monoclinic HfO2 (P21/c), Sc on Hf's site next to Sn on Hf's site, charge 0, spin 1/2, about C1 symmetry, nucleus: Sc with 7 O at 2.05 to 2.34 Å, part of the defect, 2.19 Å from the atom with the most spin by PBEsol on HSE06 geometries → site spin magnetisation (Voronoi-cell integration) -0.009 electrons